First-principles data

Within r2SCAN+D3(BJ), NbS7SeW3 [Cm] is found to have an E_f of -1.0 eV/atom.

Arsenic substituting for bismuth (AsBi) (site 1 of 2) in Bi2KMg2Na [P4mm] (site fraction 1/8) was studied in DSH, where its computed largest spacing between adjacent energy levels near the Fermi level equals 0.860 eV and its computed E_LUMO − E_HOMO equals 0.860 eV.